Calculated properties

compound & space group & method & result \\
\hline
monoclinic BaW$_2$O$_6$ & C2/m, No. 12 & HSE06 with spin-orbit coupling where it matters, over all directions & effective mass of electrons 2.88 m₀ \\
monoclinic Cu$_2$CdSiTeSe$_3$ & Cm, No. 8 & r2SCAN & K$_0$ 63 GPa \\